gas-phase ligand exchange between Ni(CH2CHCH2)2 and SiCl(CH3)3 to form Ni(CH2CHCH2)Cl and Si(CH2CHCH2)(CH3)3 / PW6B95-D3(BJ)//ωB97X-D3(BJ) (remark: not checked against measurements) / activation enthalpy at 298 K relative to the separated reactants on the singlet surface 109.9 kJ mol⁻¹
amorphous In-Ga-Zn oxide (In:Ga:Zn = 5:1:6), Zn atom (bonded to 4 O; to 5 O without the defect; 2.62 Å from the defect) at an O vacancy with one H 2.1 Å away (charge -1; as H on metal; the missing O was bonded to 2 In and 2 Zn; the metals nearest to the vacant site are In at 1.4 Å, Zn at 2.2 Å, Zn at 2.6 Å, Zn at 2.7 Å and In at 2.7 Å) / LAK on r²SCAN geometries (remark: such values missed their lab check; a learned potential made the glass; the structure isn't a minimum in HSE06; it may ionize in a larger cell; metals trap two of the electrons, and in HSE06 such forms are almost never as stable as charge +1) / zinc-67 quadrupolar coupling C_Q 36.8 MHz
F diffusion along the Σ3 (110) twist grain boundary in bcc Mo / DFT-r2SCAN (remark: this method missed its lab check) / ΔE_seg (reference: most stable solute site in bulk Mo, negative = segregation favored) -0.83 eV
10-cation-layer rutile (P42/mnm) GeO2(001) slab in vacuum, 2×2 cell, with 8 H2O taken up on each face per 78 Å² cell / r²SCAN+rVV10 (remark: the same calculation in HSE06 missed its lab check; sensitive to the arrangement of H; the k-mesh can miss a band edge) / mean bulk-based ionization potential (IP) of the top and bottom surfaces 6.27 eV
N_O defect in a-Ga-Zn-O (Ga/Zn = 5/1) / DD-PBE0 (remark: a learned potential made the glass; not checked against measurements, and a related check on crystals missed; a single hole may be bound too weakly) / site-to-site standard deviation of the +1/0 thermodynamic transition level 0.48 eV / site-to-site standard deviation of the 0/-1 thermodynamic transition level 0.24 eV / width (standard deviation) of the distribution over sites of VBM-referenced (+1/0) transition levels 0.48 eV / width (standard deviation) of the distribution over sites of VBM-referenced (0/-1) transition levels 0.29 eV
Si dangling bond (backed by two Si and one O) with added NH2 near the interface of SiO2 on Si0.75Ge0.25(001) strained to Si, 0.8 Å into the Si0.75Ge0.25 from interface 2 / DFT-HSE06 (remark: one site in one model; its depth differs with its charge) / net spin polarization N↑ − N↓ in charge state 0 0.00 μB
clean Si(100)-p(2×2) with buckled dimers, one impact of a neutral 25 eV Xe atom, incident along the normal, on a line that passes 1.79 Å from Si at the top and 0.84 Å from Si 1.4 Å below the top, slab at 0 K, depths below the host's highest atom, negative above it / r²SCAN molecular dynamics (remark: one trajectory, not a mean) / projectile depth d(t = 64.5 fs) -0.19 Å / projectile depth d(t = 70.3 fs) 0.06 Å / projectile depth d(t = 223.3 fs) 2.62 Å / projectile depth d(t = 433.3 fs) 1.57 Å / projectile depth d(t = 601.3 fs) -0.65 Å / projectile depth d(t = 787.3 fs) -3.74 Å
amorphous In-Zn oxide (In:Zn = 2:1), In atom (bonded to 5 O at 2.03 to 2.22 Å), defect-free, quenched sample 3 / r²SCAN with semicore states (remark: such values missed their lab check, which had only other elements; a learned potential made the glass) / ¹¹⁵In quadrupolar coupling constant C_Q 378 MHz